{"compound": "low-density a-InGaZnO4 model with ρ = 4.75 g·cm⁻³", "system": "O atom (of a hydroxyl; neighbours Zn at 2.02 Å (which has 4 O), Zn at 2.12 Å (4 O), In at 2.15 Å (5 O); H at 0.978 Å; 0.98 Å from the defect) at interstitial H (charge +1; as a hydroxyl; nearest metals Zn at 2.3 Å, Zn at 2.4 Å, In at 2.6 Å, Zn at 2.7 Å and Ga at 2.9 Å), convolved with a 1 eV broadening function, energies calibrated on the observed peak of ZnO", "method": "r2SCAN with half a core hole", "remark": "such values missed their lab check; a learned potential made the glass", "O K-edge absorption onset at a cross section of 0.25 Mb [eV]": 533.71, "centroid energy of the O K-edge absorption spectrum between 528 and 548 eV [eV]": 540.23, "position of the 1st of 3 absorption peaks at the O K edge [eV]": 536.1, "energy of the 2nd of 3 maxima in the oxygen K-edge X-ray absorption spectrum [eV]": 539.5, "O K-edge absorption peak energy (3rd of 3 peaks) [eV]": 545.1}